{"formula": "Pd3NiSi4", "sg": "Pm", "case": "Si_Pd^0 (site 3 of 3), 32-atom supercell, referenced to the pure elements", "xc": "DFT (r2SCAN)", "formation energy [eV]": 2.69}
{"formula": "In3Ga3PSb5", "sg": "Pmm2", "case": "V_In^0 (next to 4 Sb), 24-atom supercell, referenced to the pure elements", "xc": "SevenNet-0 (machine-learned potential)", "formation energy [eV]": 1.19}